Calculated properties

With RPBE on rescaled rev-vdW-DF2 geometries, we obtain for substitutional Ge replacing one Si atom in the outermost plane of the Si-terminated C49-TiSi2(021) surface (axes a < c < b) (remark: the same calculation in rev-vdW-DF2 missed its lab check on pure metals; the real surface would probably be partly covered by its own adatoms) a substitution energy (Ge taken from solid Ge, Si returned to solid Si) of -0.26 eV and a segregation energy (from the like site 5.4 Å deep, negative if this site is favored) of -0.60 eV.
Calculations on hydrogen incorporated substitutionally at one lattice site 3.4 Å into ferromagnetic nickel from its (100) surface (H sits at the side of the vacancy, whose formation is included) with BEEF-vdW on rescaled rev-vdW-DF2 geometries (remark: the same calculation in rev-vdW-DF2 missed its lab check on pure metals) yield a substitution energy (H taken from gaseous ½ H2, Ni returned to ferromagnetic solid Ni) of 1.52 eV and a segregation energy (from the like site 5.2 Å deep, negative if this site is favored) of 0.04 eV.
With RPBE on rescaled rev-vdW-DF2 geometries, we obtain for Mg in place of one Ta atom 3.3 Å below the N-terminated ε-TaN(10-11) surface (remark: the same calculation in rev-vdW-DF2 missed its lab check on pure metals) a substitution energy (Mg taken from solid Mg, Ta returned to solid Ta) of 1.84 eV.
With rev-vdW-DF2, we obtain for S in place of one Si atom in the top plane of the Ni/Si-terminated NiSi(010) surface (axes b < a < c) (remark: this method missed its lab check on pure metals) a substitution energy (S taken from gaseous H2S minus H2, Si returned to solid Si) of -0.84 eV and a segregation energy (from the like site 5.0 Å deep, negative if this site is favored) of -1.65 eV.
With RPBE on rescaled rev-vdW-DF2 geometries, we obtain for one Zr dopant at a first-layer Ru lattice site of the Ru(10-11) slab (remark: the same calculation in rev-vdW-DF2 missed its lab check on pure metals) a substitution energy (Zr taken from solid Zr, Ru returned to solid Ru) of -1.67 eV and a segregation energy (from the like site 4.4 Å deep, negative if this site is favored) of -1.27 eV.
Calculations on Rh(211) (stepped surface) with Ir on one top-plane Rh site with rev-vdW-DF2 (remark: this method missed its lab check on pure metals) yield a substitution energy (Ir taken from solid Ir, Rh returned to solid Rh) of 0.27 eV and a segregation energy (from the like site 4.5 Å deep, negative if this site is favored) of 0.35 eV.
Calculations on the TiSi(210) slab with one Ag atom substituted at the Ti site 0.4 Å below its Si/Ti-terminated surface (axes b < c < a) with rev-vdW-DF2 (remark: this method missed its lab check on pure metals) yield a substitution energy (Ag taken from solid Ag, Ti returned to solid Ti) of 1.44 eV and a segregation energy (from the like site 5.1 Å deep, negative if this site is favored) of -1.82 eV.
With PBEsol on r2SCAN geometries, we obtain for Mg substituted at the Ta position in non-crystalline TaB2 (mean over sites) (remark: not checked against measurements; a learned potential made the glass) a substitution energy (against bulk Mg and bulk Ta) of 1.51 eV.
Calculations on Nb_Mo defect at a depth of 2.3 Å in Mo/Si-terminated tetragonal MoSi2(110) with r2SCAN+rVV10 on rescaled rev-vdW-DF2 geometries (remark: the same calculation in rev-vdW-DF2 missed its lab check on pure metals) yield a substitution energy (Nb taken from solid Nb, Mo returned to solid Mo) of 0.23 eV and a segregation energy (from the like site 4.6 Å deep, negative if this site is favored) of -0.01 eV.
Calculations on Cu(111) with one Cu atom 4.1 Å below the surface replaced by Pd with RPBE on rescaled rev-vdW-DF2 geometries (remark: the same calculation in rev-vdW-DF2 missed its lab check on pure metals) yield a substitution energy (Pd taken from solid Pd, Cu returned to solid Cu) of -0.45 eV.
With RPBE on rescaled rev-vdW-DF2 geometries, we obtain for Ir substituting for one Al atom at a depth of 2.1 Å in Al/Ru-terminated RuAl(110) (remark: the same calculation in rev-vdW-DF2 missed its lab check on pure metals) a substitution energy (Ir taken from solid Ir, Al returned to solid Al) of 1.93 eV and a segregation energy (from the like site 4.2 Å deep, negative if this site is favored) of -0.06 eV.
Calculations on Si substituted at the Ru position in non-crystalline Ru80P20 (mean over sites) with RPBE on r2SCAN geometries (remark: not checked against measurements; a learned potential made the glass) yield a substitution energy (against bulk Si and bulk Ru) of -1.07 eV.
With rev-vdW-DF2, we obtain for H in place of one Pd atom 1.9 Å below the Pd(100) surface (H sits at the side of the vacancy, whose formation is included) (remark: this method missed its lab check on pure metals) a substitution energy (H taken from gaseous ½ H2, Pd returned to solid Pd) of 0.62 eV and a segregation energy (from the like site 3.9 Å deep, negative if this site is favored) of -0.36 eV.
With r2SCAN+rVV10 on rescaled rev-vdW-DF2 geometries, we obtain for palladium incorporated substitutionally at one lattice site 4.0 Å into ferromagnetic cobalt from its (0001) surface (remark: the same calculation in rev-vdW-DF2 missed its lab check on pure metals) a substitution energy (Pd taken from solid Pd, Co returned to ferromagnetic solid Co) of 0.36 eV.
With RPBE on rescaled rev-vdW-DF2 geometries, we obtain for Ni in place of one Ti atom 0.2 Å below the TiN(100) surface (remark: the same calculation in rev-vdW-DF2 missed its lab check on pure metals; run without spin, though it may be magnetic) a substitution energy (Ni taken from ferromagnetic solid Ni, Ti returned to solid Ti) of 3.87 eV and a segregation energy (from the like site 4.2 Å deep, negative if this site is favored) of -0.30 eV.
With rev-vdW-DF2, we obtain for Rh in place of one Ti atom 1.1 Å below the Si/Ti-terminated Ti5Si3(0001) surface (remark: this method missed its lab check on pure metals) a substitution energy (Rh taken from solid Rh, Ti returned to solid Ti) of -0.28 eV and a segregation energy (from the like site 3.8 Å deep, negative if this site is favored) of -0.08 eV.
Calculations on Sc in place of one Si atom 0.5 Å below the Si-terminated tetragonal WSi2(112) surface (Sc relaxes off the site) with RPBE on rescaled rev-vdW-DF2 geometries (remark: the same calculation in rev-vdW-DF2 missed its lab check on pure metals) yield a substitution energy (Sc taken from solid Sc, Si returned to solid Si) of -0.76 eV and a segregation energy (from the like site 4.4 Å deep, negative if this site is favored) of -1.88 eV.
Calculations on Mo(321) (stepped surface) with Sc on one top-plane Mo site with RPBE on rescaled rev-vdW-DF2 geometries (remark: the same calculation in rev-vdW-DF2 missed its lab check on pure metals) yield a substitution energy (Sc taken from solid Sc, Mo returned to solid Mo) of -1.13 eV and a segregation energy (from the like site 4.0 Å deep, negative if this site is favored) of -1.11 eV.
With PBEsol on r2SCAN geometries, we obtain for Nb on Ta's site in amorphous Ru37Ta37N26 (mean over sites) (remark: not checked against measurements; a learned potential made the glass; only 2 sites gave a value) a substitution energy (against bulk Nb and bulk Ta) of 0.05 eV.
Calculations on Sc in place of one Ti atom 2.2 Å below the Ti(0001) surface with RPBE on rescaled rev-vdW-DF2 geometries (remark: the same calculation in rev-vdW-DF2 missed its lab check on pure metals; magnetic, but relaxed without spin) yield a substitution energy (Sc taken from solid Sc, Ti returned to solid Ti) of 0.37 eV and a segregation energy (from the like site 4.5 Å deep, negative if this site is favored) of 0.13 eV.
Calculations on Pt substituted at the Ru position in non-crystalline Ru72B28 (mean over sites) with r2SCAN (remark: not checked against measurements; a learned potential made the glass) yield a substitution energy (against bulk Pt and bulk Ru) of 0.04 eV.
Calculations on Sb substituted at the Ta position in non-crystalline Ta50Si20N30 (mean over sites) with r2SCAN (remark: not checked against measurements; a learned potential made the glass) yield a substitution energy (against bulk Sb and bulk Ta) of 3.14 eV.
Calculations on a single H-for-Si substitution in the terminating Si plane of ZrSi2(021) (axes c < a < b, H sits at the side of the vacancy, whose formation is included) with rev-vdW-DF2 (remark: this method missed its lab check on pure metals) yield a substitution energy (H taken from gaseous ½ H2, Si returned to solid Si) of -0.04 eV and a segregation energy (from the like site 5.6 Å deep, negative if this site is favored) of -1.63 eV.
With RPBE on r2SCAN geometries, we obtain for Bi on Ta's site in amorphous Ta40W35Si25 (mean over sites) (remark: not checked against measurements; a learned potential made the glass; only 2 sites gave a value) a substitution energy (against bulk Bi and bulk Ta) of 3.37 eV.
With PBEsol on r2SCAN geometries, we obtain for Nb on Ta's site in amorphous Cu50Ta50 (mean over sites) (remark: not checked against measurements; a learned potential made the glass; only 2 sites gave a value) a substitution energy (against bulk Nb and bulk Ta) of -0.02 eV.
With PBEsol on r2SCAN geometries, we obtain for Pd substituted at the Cu position in non-crystalline Cu50Zr50 (mean over sites) (remark: not checked against measurements; a learned potential made the glass) a substitution energy (against bulk Pd and bulk Cu) of -0.91 eV.
Calculations on Bi on Pd's site in amorphous Pd80Si20 (mean over sites) with RPBE on r2SCAN geometries (remark: not checked against measurements; a learned potential made the glass) yield a substitution energy (against bulk Bi and bulk Pd) of 0.89 eV.
Calculations on substitutional H on one Al site 4.0 Å below the Al-terminated Al3Ti(110) surface (H sits at the side of the vacancy, whose formation is included) with r2SCAN+rVV10 on rescaled rev-vdW-DF2 geometries (remark: the same calculation in rev-vdW-DF2 missed its lab check on pure metals) yield a substitution energy (H taken from gaseous ½ H2, Al returned to solid Al) of 2.11 eV.
With PBEsol on r2SCAN geometries, we obtain for Sn on Mo's site in amorphous Mo2C (mean over sites) (remark: not checked against measurements; a learned potential made the glass) a substitution energy (against bulk Sn and bulk Mo) of 1.35 eV.
Calculations on Zn_Ni in NiAl(100) (Al-terminated, site depth 4.3 Å) with BEEF-vdW on rescaled rev-vdW-DF2 geometries (remark: the same calculation in rev-vdW-DF2 missed its lab check on pure metals; the clean slab may be magnetic) yield a substitution energy (Zn taken from solid Zn, Ni returned to ferromagnetic solid Ni) of 1.61 eV.
Calculations on substitutional H on one Si site 1.5 Å below the Si-terminated IrSi(011) surface (axes b < a < c, H sits at the side of the vacancy, whose formation is included) with RPBE on rescaled rev-vdW-DF2 geometries (remark: the same calculation in rev-vdW-DF2 missed its lab check on pure metals) yield a substitution energy (H taken from gaseous ½ H2, Si returned to solid Si) of 2.58 eV.
Calculations on Rh in place of one Al atom in the top plane of the Al-terminated γ-TiAl(110) surface (indices of the four-atom cell) with rev-vdW-DF2 (remark: this method missed its lab check on pure metals) yield a substitution energy (Rh taken from solid Rh, Al returned to solid Al) of -0.45 eV and a segregation energy (from the like site 5.5 Å deep, negative if this site is favored) of 0.14 eV.